Simulation summary

BaAgZn2(11-20) slab in R3m, 9.0 Å thick film; PBEsol; density of states within about 0.2 eV of the Fermi energy 0.754 states/eV per atom
Ti3V2C5 in C2/m; r2SCAN+rVV10; enthalpy of formation -0.88 eV atom⁻¹
YMoB4 in Pbam, In substitutional on B (site 3 of 4), substituted fraction x = 1/32; optB88-vdW; calculated gap between the highest occupied and lowest unoccupied levels 0.000 eV
inverse perovskite Sr3GeO(001) slab in Pnma, 14.1 Å thick film; PBEsol; E_vac − E_VBM 1.85 eV
K3VO4(100) slab in I-42m, 8.3 Å thick film; HSE06; calculated lowest direct band-gap energy E_dir 3.945 eV
LiBaInCl6(11-20) slab in P312, 9.9 Å thick film; BEEF-vdW; E_vac − E_VBM 7.57 eV
HfGaS in P4/nmm, neutral Ga monovacancy, vs. pure elements, 24 atoms/cell; LDA+SOC (remark: doubtful: it includes the strain energy of another functional's geometry); energy of formation 1.85 eV
TiWNi2Si2 in P21/m; SevenNet-0 (machine-learned potential); enthalpy of formation -0.66 eV atom⁻¹
1T-VBr2, 2D form, 2-layer-thick film; r2SCAN+D3(BJ) (remark: not the ground state); E_vac − E_VBM 5.22 eV
HfTaAg in P4/nmm, (100) surface, 13.5 Å film; PBEsol; work function Φ 3.85 eV
Ir5Co9 in P3m1; PBEsol; enthalpy of formation 0.07 eV atom⁻¹
Hf3Ge2 in P4/mbm, Ir substitutional on Ge, substituted fraction x = 1/12; HSE06; ΔE_sub 0.42 eV